- InAlS3 (P21/m): r²SCAN+rVV10 formation energy -0.92 eV/atom